DFT results

DFT (LDA) run on Nb3AlB5 (P-62m) finished: volume = 10.0 Å³/atom